{"compound": "hexagonal delafossite CuYO₂", "system": "-4.5% equibiaxial strain in (0001)", "method": "r²SCAN", "theoretical band gap [eV]": 2.9, "expt.": "unstrained CuYO2 (phase not stated): optical gap = 3.5 eV"}
{"compound": "In₂Au₅Cu", "space_group": "#25", "system": "-1% equibiaxial strain in (010)", "method": "r²SCAN", "remark": "doubtful: the k-mesh, or the interpolation on it, may be too coarse", "DOS within ~0.2 eV of EF [states/eV per atom]": 0.315}
{"compound": "AlInS₂", "space_group": "#12", "method": "r2SCAN+rVV10", "ρ_calc [g/cm³]": 3.451, "mean nearest-neighbour distance [Å]": 2.357, "lattice parameter a [Å]": 10.40, "lattice parameter b [Å]": 5.775, "cell parameter along the c axis [Å]": 6.606, "β (conventional cell) [degrees]": 92.87}
{"compound": "Ti3Nb3Ir2", "space_group": "Pmm2", "method": "PBEsol", "ΘD (elastic) [K]": 376.8}